Computed values

We ran r²SCAN on orthorhombic Mg2MoO5 [Cmcm, orthorhombic] (at 10 gigapascals) and found that its longest distance from Mg to its first shell of neighbours is 2.181 Å and its change in volume is -6.500 %.